Simulation summary

The reaction Mn(iPr-amd)2 → Mn(iPr-amd)* + iPr-amd* (Mn(iPr-amd)2 = bis(N,N'-diisopropylacetamidinato)manganese) on clean (100)-oriented TiN surface (slab cell with a surface area of 1.78 nm²) was studied in RPBE//r²SCAN+rVV10 (remark: r2SCAN+rVV10 missed its lab check on barriers; from a constrained structure, not a true saddle), where its activation barrier relative to the adsorbed state equals 0.81 eV and its apparent barrier (transition state vs. separated reactants) equals 2.73 eV.
Within rev-vdW-DF2//r²SCAN+rVV10, the reaction [C6H15O3Si]* + HfCp2Me2 → Me* + [C6H15O3Si]Hf(C5H5)2Me* (HfCp2Me2 = bis(cyclopentadienyl)dimethylhafnium) at a full inhibitor layer of trimethoxy(propyl)silane (bound by Si(nPr)(OMe)3 → SiC6H15O3* + ½ H2; 1.9 per nm²), less one molecule per cell, on clean (0001) surface of ruthenium (slab cell with a surface area of 1.57 nm²) (remark: not checked against measurements) is found to have a reaction energy to the adsorbed products, relative to the separated reactants of -0.37 eV.
RuO4 adsorbed on chlorinated (-111) surface of monoclinic HfO2 with terminal and bridging Cl coverages of 2.3 and 6.9 nm⁻², respectively (slab cell with a surface area of 1.31 nm²) was studied in transition-state theory on ωB97M-V//r²SCAN+rVV10 (remark: not checked against measurements; includes the strain of a crowded layer), where its molecular desorption activation energy from the local Arrhenius slope at 250 °C equals 0.27 eV, its log10 k_des (k_des in s⁻¹) for desorption of the intact molecule at 150 °C equals 11.8, its log10 k_des (k_des in s⁻¹) for desorption of the intact molecule at 250 °C equals 12.4, its log10 k_des (k_des in s⁻¹) for desorption of the intact molecule at 350 °C equals 12.8 and its log10 k_des (k_des in s⁻¹) for desorption of the intact molecule at 450 °C equals 13.1.
Within transition-state theory on HSE06-D3(BJ)//r²SCAN+rVV10, bis(ethylbenzene)molybdenum adsorbed on a-WO3 with 4.1 OH/nm² (W native oxide model) (supercell area 1.46 nm², p_gas = 10 Pa) (remark: not checked against measurements; an electron probably moves on adsorption; its electronic state is in doubt; one patch of a glass that a learned potential made; the adsorbed molecule is an ion) is found to have a log10 of the equilibrium fractional coverage of the molecular (non-dissociated) precursor state at 250 °C, ignoring its reactions of -1.0.
Within rev-vdW-DF2//r²SCAN+rVV10, the reaction Si-H* + HfCp(NMe2)3 → Si-Hf(C5H5)(NMe2)2* + HNMe2 (HfCp(NMe2)3 = (cyclopentadienyl)tris(dimethylamido)hafnium) on Si(110), with one H on each top Si atom (1.25 nm² cell) (remark: not checked against measurements) is found to have a reaction energy from the separated reactants to the separated products of 0.18 eV.
The reaction O-H* + Ru(EtCp)2 → O-Ru(EtCp)* + EtCpH (Ru(EtCp)2 = bis(ethylcyclopentadienyl)ruthenium) at a full inhibitor layer of (dimethylamino)dimethyl(octyl)silane (bound by SiMe2(nOct)(NMe2) + H* → SiC10H23* + C2H7N; 2.8 per nm²) on a-SiO2 with an OH site density of 4.1 sites/nm² (supercell area 1.45 nm², p_gas = 10 Pa) was studied in transition-state theory on r²SCAN+rVV10 (remark: not checked against measurements; from a constrained structure, not a true saddle; one patch of a glass that a learned potential made; the final products' energy is unknown; the slab has a lower form; with estimated vibrations), where its log10 of net reaction events per site per second at 150 °C, disregarding competing reactions equals -83.2, its log10 of net reaction events per site per second at 250 °C, disregarding competing reactions equals -68.0 and its log10 of net reaction events per site per second at 350 °C, disregarding competing reactions equals -57.6.
Within transition-state theory on optB88-vdW//r²SCAN+rVV10, tricarbonyl(trimethylenemethane)ruthenium adsorbed on hydroxylated rutile SnO2(110) with terminal and bridging OH at 4.7 and 4.7 per nm² respectively (supercell area 1.29 nm², p_gas = 10 Pa) (remark: not checked against measurements; sensitive to the slab's thickness) is found to have a log10 of the equilibrium fractional coverage of the molecular (non-dissociated) precursor state at 250 °C, ignoring its reactions of -7.7.
Within HSE06-D3(BJ)//r²SCAN+rVV10 with a ωB97M-V cluster correction, the reaction Ge-H* + MoOCl4 → Ge-Cl* + MoHOCl3 on H-covered Si0.5Ge0.5(100)-(2×1) in which both atoms of every dimer carry one H each (slab cell with a surface area of 1.22 nm²) (remark: not checked against measurements; one random arrangement of the alloy) is found to have a reaction energy to the adsorbed products, relative to the separated reactants of -0.94 eV, a reaction energy from the separated reactants to the separated products of -0.38 eV and a byproduct desorption energy, E_des of 0.56 eV.